Simulation summary

| compound | system | theory | remark | per-cell infrared absorption intensity for light polarized normal to the surface [km/mol] |
|---|---|---|---|---|
| a-SiO2 terminated by OH at an areal density of 4.1 nm⁻² | band of the rock of CH3 bonded to Si (mixed with the antisymmetric Si-C stretch of CH3 bonded to Si; the 3rd highest in wavenumber of 3 such; one mode per cell) at the reacting site after the step O-H* + SiMe3(NMe2) → O-SiMe2(NMe2)* + CH4, 1.5 nm² cell | DFT-PBEsol | not checked against measurements; one small patch, and a learned potential made the glass; the product may have lower forms | 13 |
| Si(110) surface with all other sites capped by H | band of the Ge-H stretch of GeH bonded to Ge and two Si (one mode per cell) at the reacting site after the step SiH2Cl2(g) → SiHCl2* + H* (at two bonded surface atoms (bare Ge and bare Ge)), 1.3 nm² cell | r²SCAN+rVV10 | not checked against measurements; this method's intensities are noisy on Si and Ge, and weak ones by twofold or more; the product may have lower forms | 9.3 |